compound; space group; system; functional; remark; result
N₃NbV₂; P6̄m2, No. 187; neutral nitrogen vacancy (next to 3 Nb and 3 V), supercell size: 24 atoms, reference: pure elements; DFT (PBE); -; formation energy 3.78 eV
AsCrKS₇Sb; P1, No. 1; -; r2SCAN meta-GGA; -; magnetic moment 0.27 μB/atom
Al₆MoTi; P4/mmm, No. 123; tungsten substituting for titanium, doped at 1 in 4, biaxially strained by -1.2% in the (001) plane; DFT (PBE); -; density of states within about 0.4 eV of the Fermi level 0.342 states/eV per atom
Ge₃Si; P3m1, No. 156; neutral antisite germanium on the silicon sublattice (site 2 of 2), 32-atom supercell, Si-rich conditions; DFT (PBE); doubtful: it includes the strain energy of another functional's geometry; formation energy -0.06 eV
WTe2; -; Ta substituting for W in a sheet, 8.33% Ta; optB86b-vdW; -; work function 4.97 eV
GaN₃Sc₂(101̄0) slab; P3̄m1, No. 164; film thickness 5.4 Å; GLLB-SC; -; computed smallest direct gap 3.974 eV
WMo3N4; P-6m2; neutral Mo vacancy (site 1 of 2), 32-atom cell; vdW-DF; -; density of states within about 0.4 eV of the Fermi level 0.382 states/eV per atom
CrSnTe₃; -; ultrathin sheet; DFT (PBE); -; "mean distance to the nearest neighbour 2.778 Å; height between the outermost atoms 3.473 Å; lattice constant a 7.072 Å; mean distance from Sn to its 4 nearest neighbours 2.798 Å"
Al₄AsPSb₂; I4̄, No. 82; -; DFT (PBEsol); -; bulk modulus 65 GPa
AlAsNi₂; Pmc2₁, No. 26; -; MACE-MPA-0 (machine-learned potential); without LO-TO splitting; highest zone-center phonon 309 cm-1
NaSrP; P-62m; (10-10) surface, 20.0 Å film; DFT (PBE); -; surface energy 0.68 J/m2
manganese(II) sulfide; R3̄m, No. 166; -; r2SCAN meta-GGA; -; "lattice constant a 3.661 Å; lattice constant c 8.916 Å"